Computed values

compound	symmetry	system	functional	remark	result
Bi diffusing along the Cu(111)/TiN(111) CSL interface (Ti termination)	-	commensurate 4:3 interface supercell, rotated 30°, TiN strained -2.4%/-2.4%	r2SCAN meta-GGA	this method missed its lab check; an idealized interface	E_m of the substitutional Bi–Cu vacancy pair along [-101] 0.81 eV; E_m of the substitutional Bi–Cu vacancy pair along [1-21] 0.81 eV
CH₂OH(ads) on CH₂CHCHCH₂-precovered Mo(110) with a CH₂CHCHCH₂ areal density of 1.8 × 10^14 cm⁻²	-	supercell area of 1.12 nm²	rev-vdW-DF2	the layer has a lower arrangement that the search missed	net Bader charge of the adsorbate -0.56 e; work function shift upon adsorption -0.20 eV; ω_max of the adsorbate (harmonic) 3450 1/cm
monoclinic ZrO2	P21/c	F on O's site, on the O site with 3 Zr neighbours at a mean 2.09 Å, net spin 0 μB at charge +1 and 1 μB at charge 0	HISS	from an extrapolated curve; such values missed their lab check	energy released on relaxing charge state 0 from the equilibrium geometry of charge state +1 to its own 0.78 eV; Huang–Rhys factor S for relaxation in charge state 0 from the geometry of charge state +1 15
amorphous phase of In-Ga-Zn-O with 1:3:2 cation stoichiometry	-	O vacancy with one H 3.6 Å away (charge 0; as H on metal; the missing O was bonded to 1 Ga and 3 Zn; the metals nearest to the vacant site are Zn at 1.4 Å, Ga at 1.8 Å, Ga at 3.2 Å, Zn at 3.4 Å and Ga at 3.6 Å)	LAK on r2SCAN geometries	not checked against measurements; a learned potential made the glass; this form is never the stable one in HSE06	standard deviation of the full EPR spectrum due to In, Ga and H hyperfine splittings 63.6 mT; root-mean-square width of the entire electron spin resonance spectrum arising from indium, gallium and hydrogen hyperfine interactions (neglecting the nucleus that broadens it most) 3.8 mT; spin participation number divided by the number of atoms in the cell (N ≈ 170) 0.039
m-HfO₂	-	tantalum substitutional on hafnium complexed with a nitrogen interstitial defect, minimum-energy configuration at every charge state	DD-r2SCAN	the pair may not be bound; not checked against measurements	trap level E_t − E_v (3+/2+) 2.26 eV; shift per unit pressure of the (+3/+2) defect level measured from the valence band edge, E_T − E_V -15 meV/GPa; pressure coefficient of the depth of the (+3/+2) charge transition level below the conduction band edge 23 meV/GPa
an N vacancy near the interface of Al2SiO5 on GaN(0001)	-	6.1 Å into the GaN from interface 2, the N face, (000-1), of GaN against Al2SiO5, at a site bonded to 4 Ga	HISS	one site in one model; not converged with the cell's size; an unsure charge correction; the same calculation in HSE06 missed its lab check	(+3/+1) charge transition level above the VBM of GaN 1.32 eV
Co(CO)₃(NO)* → Co(CO)₃* + NO* on N-precovered, Si-terminated CoSi₂(111) (5.4 N/nm²)	-	supercell area of 1.12 nm²	harmonic transition-state theory on rev-vdW-DF2	this method missed its lab check on clean surfaces' barriers; the layer has a lower arrangement that the search missed; the barrier may be too high, as the path starts above the reactants' lowest state; the saddle has no imaginary mode on a rigid slab; the surface itself rearranges; the layer rearranges into a higher form than its reference, and a lower one may exist; may include a further rebuilding of the surface; the layer is metastable	log10 of the unblocked reaction probability per gas-surface encounter at 300 °C (no blocking by the layer) 0.0
amorphous Ga2O3	-	O atom (bonded to 3 Ga; 3.65 Å from the defect) at interstitial H (charge +1; as a hydroxyl; nearest metals Ga at 2.4 Å, Ga at 2.5 Å, Ga at 2.8 Å, Ga at 3.0 Å and Ga at 3.1 Å)	r2SCAN meta-GGA	such values missed their lab check; a learned potential made the glass; includes a lasting rearrangement of the glass	electric quadrupole coupling constant C_Q of the O-17 nucleus 5.06 MHz; asymmetry parameter η of the electric field gradient tensor 0.51